Within HSE06 ΔSCF on r2SCAN geometries, the Ag_Zn–V_S center in zinc-blende SZn in F4̄3m (charge -1, atom: Ag with 3 Zn at 2.66 Å and 3 S at 2.75 Å, part of the defect) (remark: such values missed their lab check, which had only other elements) is found to have an Ag 3d core-level shift with respect to Ag_Zn in the -1 charge state of 1.28 eV.

Within RPBE//r2SCAN+rVV10, the reaction O-AlMe2* + O3 → O-AlMe(CH2-OOOH)* (oxidant's insertion; following O-H* + AlMe3 → O-AlMe2* + CH4; the grafted Al is bonded to one O and one OH of the surface) on hydroxylated α-Al2O3(0001), with 15.3 bridging OH per nm² (1.37 nm² cell) (remark: not checked against measurements; a higher saddle may lie on the way; an electron probably moves on adsorption; its electronic state is in doubt; one determinant describes ozone poorly; the surface has already gained unpaired spins) is found to have an E_a, largest rise from a local minimum to a saddle point of 0.86 eV.

Within HSE06 ΔSCF on r2SCAN+rVV10 geometries, a C atom (bonded to H, 2 C and Pt, and to Zr of the surface) of intact adsorbed Pt(MeCp)Me3 on hydroxylated m-ZrO₂(1̄11) at a bridging OH coverage of 4.5 nm⁻² (coverage 0.75 per nm²) (remark: not checked against measurements) is found to have a core-level C 1s binding-energy shift (relative to C bonded to H, 2 C and Pt in gaseous Pt(MeCp)Me3, 1.41, 1.43 and 2.33 Å from its heavy neighbours) of -1.07 eV.

A Zn atom (bonded to 4 O; 3.94 Å from the defect) at an O vacancy holding two H (charge +2; as one H on metal and a hydroxyl; the missing O was bonded to 2 In and 2 Zn; nearest metals Zn at 1.9 Å, Zn at 1.9 Å, In at 2.6 Å, In at 2.9 Å and Zn at 3.3 Å) in In-Zn-O in the amorphous phase (In:Zn at. ratio 1:5) was studied in HSE06 on r2SCAN geometries (remark: such values missed their lab check; a learned potential made the glass), where its C_Q(⁶⁷Zn) equals 23.5 MHz.

Within r2SCAN on r2SCAN+rVV10 geometries, a C atom (bonded to H and 2 C, and to N of the surface) of intact adsorbed Ru(EtCp)2 on β-Si₃N₄ (0001) surface without adsorbates (coverage 0.67 per nm²) (remark: the surface is metastable, as it has a lower form; partly dissociated, with a bond stretched by over 18%) is found to have an atoms-in-molecules (AIM) charge on C in the ground state of 0.39 e, a Bader charge on C in the core-hole state, including the charge of the hole of -0.65 e and a screening electrons gained by the adsorbate with the core hole (Bader count, which overstates charge transfer) of 0.67.

Within r2SCAN on HSE06 geometries, the N_O–N_O center in zircon (O₄SiZr) (charge -1, spin 1/2, about C1 symmetry, nucleus: Zr with 7 O at 2.12 to 2.35 Å and 1 N at 2.19 Å, 4.77 Å from the atom with the most spin) (remark: this charge is never the stable one; the isotropic part lacks core polarization; in a test radical the isotropic part was over 25% off the all-electron value) is found to have a ⁹¹Zr dipolar hyperfine term T (A∥ = a_iso + 2T) of -2.33 MHz.

a lone Ti adatom at a step of Pt(100) whose edge runs along a close-packed row was studied in r2SCAN+rVV10 (remark: this method missed its lab check on barriers; the adatom is metastable, as it's lower once it enters or rearranges the surface; the program warned about an electronic state), where its migration barrier on the upper terrace, by hopping equals 1.419 eV, its downhill hopping barrier across the step, from the upper edge equals 1.578 eV, its saddle-point energy for hopping down the step relative to the terrace-diffusion saddle point equals 0.503 eV, its step-down diffusion barrier via atomic exchange, relative to the upper-edge site equals 0.386 eV and its Schwoebel barrier for exchange at the step edge (descent saddle less terrace saddle) equals -0.688 eV.

The point defect Fe_Sn in rutile O₂Sn (in its lowest form at each charge) was studied in DFT (r2SCAN) (remark: not checked against measurements), where its trace of the relaxation volume tensor for q = -1, E_F at the VBM equals -2.1 Å³ and its V_rel (q = -1, E_F = CBM) equals -10.6 Å³.

Within LAK ΔSCF on r2SCAN geometries, an In atom (with a share of the trapped electrons; neighbours O at 2.09, 2.27, 2.30, 2.46 and 2.50 Å; nearest metal In at 2.85 Å; 2.3 Å from the defect) at an O vacancy (charge 0; the missing O was bonded to 3 In and 1 Ga; nearest metals In at 1.7 Å, In at 2.3 Å, Ga at 2.5 Å, Ga at 2.8 Å and In at 2.8 Å) in amorphous indium gallium zinc oxide with an atomic ratio of In:Ga:Zn = 2:3:1 (remark: not checked against measurements; a learned potential made the glass) is found to have a ΔBE(In 3d) relative to the In mean in the defect-free film of -0.53 eV.

An In atom (neighbours O at 2.02, 2.03, 2.18, 2.22 and 2.28 Å; nearest metal In at 3.23 Å; 2.66 Å from the defect) at interstitial H (charge +1; as a hydroxyl; nearest metals Zn at 2.4 Å, In at 2.7 Å, In at 2.7 Å, Zn at 2.9 Å and Zn at 3.0 Å) in amorphous In-Ga-Zn oxide (In:Ga:Zn = 2:1:3) was studied in HSE06 on r2SCAN geometries (remark: such values missed their lab check, which had only other elements; a learned potential made the glass; the sign means little, as η is near 1), where its ¹¹⁵In quadrupole coupling C_Q (eQV_zz/h) equals -252 MHz and its quadrupolar asymmetry parameter η_Q equals 0.93.

An O atom (bonded to 1 Al at 1.78 Å and 2 Ga at 1.87 to 2.08 Å; 2.1 Å from the defect's centre; 0.4 Å into the amorphous Al2O3 from the interface) at a Ga dangling bond (backed by two As and one O) (charge -1; 0.1 Å into the GaAs from the interface) in a stack of Al₂O₃ on the Ga-terminated (001) face of GaAs was studied in r2SCAN ΔSCF on HSE06 geometries (remark: atoms' shifts narrowly missed their lab check; one small model of the interface), where its ΔBE(O 1s) vs. the interior mean of defect-free amorphous Al₂O₃ equals -2.10 eV.

Within rev-vdW-DF2, an ordered monolayer of the alcohol C18H38O (R-OH → RO* + ½ H2, R = octadecyl) on bare NiAl(110) (4.33 molecules per nm², 1 per cell) (remark: this kind of calculation missed its lab check; such changes were mostly too negative) is found to have a work function change upon coating of -1.92 eV.